Computed values

Within r2SCAN+rVV10, the reaction In-O + H2S → In-SH + H-O of one molecule with one In-O bond in amorphous InGaZnO4 (at one 2.07 Å bond picked for a low transition state and for a low product, with the attacked In bonded to 5 O, and the leaving O to 1 Zn, 2 Ga and 1 In at angles of 93°, 117° and 129° to the bond, in the product) (remark: a learned potential made the glass; other bonds change too; the molecule splits at another bond first; the attacked bond doesn't fully break) is found to have an attacked-In Bader charge of 1.90 e, a leaving O Bader charge of -1.32 e, a Bader charge of the molecule-derived S of -0.47 e and a Bader charge of the transferred hydrogen of 0.65 e.
The reaction In-O + NH3 → In-NH2 + H-O of one molecule with one In-O bond in glassy In₂O₃ (at one 2.21 Å bond picked for a low transition state, with the attacked In bonded to 5 O, and the leaving O to 4 In at angles of 86°, 94° and 146° to the bond, before the molecule comes) was studied in r2SCAN+rVV10 (remark: a learned potential made the glass), where its attacked-In Bader charge equals 1.89 e and its leaving O Bader charge equals -1.27 e.